Computed values

When a neutral vacant Mo site (VMo) in BaMo₃Te₃ (P6₃/m) (Mo-rich chemical potentials) is calculated with r2SCAN+rVV10, the E_f (unrelaxed) is 0.77 eV and the Δμ_tot is 0.0 μB.
We ran r2SCAN on a neutral Pd vacancy in YPd2Si2 (I4/mmm) (Pd-rich) and found that its E_f (unrelaxed) is 2.07 eV and its Δμ_tot is 0.0 μB.
We ran r2SCAN on a neutral vacant In site (VIn) in cubic spinel zinc indate (In-rich chemical potentials) and found that its E_f (unrelaxed) is 9.78 eV and its Δμ_tot is 1 μB.
We ran r2SCAN on a neutral Co vacancy in MnCoGe (Pnma) (Co-rich) and found that its E_f (unrelaxed) is 1.14 eV and its Δμ_tot is -0.4 μB.
We ran r2SCAN on a neutral vacant Zr site (VZr) in Zr₃Mn₂Ga₆ (Pmmn) (2a site (0.25, 0.25, 0.23), Zr-rich conditions) and found that its E_f (unrelaxed) is 3.09 eV and its Δμ_tot is 0.0 μB.
We ran r2SCAN on a neutral vacant N site (VN) in η-manganese(II) nitride (I4/mmm) (N-rich chemical potentials) and found that its E_f (unrelaxed) is 1.75 eV and its Δμ_tot is 0.2 μB.
When a neutral vacant In site (VIn) in ψ-Au₃In₂ (In-rich chemical potentials) is calculated with r2SCAN (remark: ends as Au on In's site beside a vacancy of Au), the E_f (unrelaxed) is 1.60 eV.
When a neutral vacant Ir site (VIr) in SrIrO₄ (C2/c) (Ir-rich chemical potentials) is calculated with r2SCAN, the E_f (unrelaxed) is 10.92 eV and the Δμ_tot is 1 μB.
When a neutral vacant Pt site (VPt) in Sc₈PtAu₂ (C2/m) (Pt-rich chemical potentials) is calculated with r2SCAN, the E_f (unrelaxed) is 4.28 eV and the Δμ_tot is 1.9 μB.
When a neutral vacant La site (VLa) in orthorhombic lanthanum indate (La-rich chemical potentials) is calculated with r2SCAN, the E_f (unrelaxed) is 15.24 eV and the Δμ_tot is 1 μB.
We ran r2SCAN+rVV10 on a neutral O vacancy in Na4CP2O7·2H2O (P-4) (site 4h at 0.16 0.82 0.35, O-rich) and found that its E_f (unrelaxed) is 6.51 eV and its Δμ_tot is 0.0 μB.
We ran r2SCAN on a neutral vacant C site (VC) in Zr₃Ta₂C₅ (R3̄m) (Wyckoff 6c, x = 0, y = 0, z = 0.3, carbon-rich) and found that its E_f (unrelaxed) is 1.62 eV and its Δμ_tot is 0.0 μB.
We ran r2SCAN+rVV10 on a neutral vacant Al site (VAl) in CdAl₄Sb₄S (R3m) (3a site (0, 0, 0.79), Al-rich conditions) and found that its E_f (unrelaxed) is 3.55 eV.
When a neutral vacant N site (VN) in Hf₂ON₂ (I4/mmm) (N-rich chemical potentials) is calculated with r2SCAN, the E_f (unrelaxed) is 4.99 eV.
When a neutral vacant O site (VO) in Te₄O₉ (R3̄) (Wyckoff site 18f, x = 0.02, y = 0.17, z = 0.26, O-rich chemical potential) is calculated with r2SCAN+rVV10, the E_f (unrelaxed) is 3.05 eV and the Δμ_tot is 0.0 μB.
We ran r2SCAN on a neutral Se vacancy in AgAl3As2Se2 (P-4m2) (Se-rich) and found that its E_f (unrelaxed) is 4.18 eV and its Δμ_tot is 0.0 μB.
When a neutral vacant S site (VS) in Bi₆O₈S (R3̄) (S-rich chemical potentials) is calculated with r2SCAN, the E_f (unrelaxed) is 3.16 eV and the Δμ_tot is 0.0 μB.
We ran r2SCAN on a neutral Ba vacancy in BaYZn3GaO7 (P63mc) (Ba-rich) (remark: Another defect let the crystal relax to a form that is 5 meV per atom lower, so the crystal is unstable at 0 K, and these numbers are for the undistorted form) and found that its E_f (unrelaxed) is 9.79 eV and its Δμ_tot is 0.0 μB.
We ran r2SCAN on a neutral vacant Al site (VAl) in ordered CoGa₀.₅Al₀.₅ (P4/mmm) (Al-rich chemical potentials) (remark: ends as Co on Al's site beside a vacancy of Co) and found that its E_f (unrelaxed) is 3.01 eV and its Δμ_tot is 1.5 μB.
We ran r2SCAN+rVV10 on a neutral vacant Cd site (VCd) in ordered CdGe₀.₅Si₀.₅As₂ (I4̄) (Wyckoff 2c, x = 0, y = 0.5, z = 0.25, cadmium-rich) and found that its E_f (unrelaxed) is 2.81 eV and its Δμ_tot is 0.0 μB.
We ran r2SCAN on a neutral vacant Co site (VCo) in FeCo₃Al₄ (P4/mmm) (Wyckoff position 1b (0, 0, 0.5), in the Co-rich limit) and found that its E_f (unrelaxed) is 1.59 eV and its Δμ_tot is 1.4 μB.
We ran r2SCAN on a neutral vacant Zn site (VZn) in zinc metagermanate (ZnGeO₃) (Pnma) (Zn-rich chemical potentials) and found that its E_f (unrelaxed) is 7.08 eV.
When a neutral vacant Gd site (VGd) in Gd₃BiO₃ (C2/m) (Wyckoff position 4i (0.13, 0, 0.9), Gd-rich limit) is calculated with r2SCAN, the E_f (unrelaxed) is 5.20 eV.
We ran r2SCAN+rVV10 on a neutral vacant As site (VAs) in arsenic triselenide (As₂Se₃) (C2/m) (Wyckoff position 4i (0.12, 0, 0.43), As-rich limit) and found that its E_f (unrelaxed) is 2.71 eV.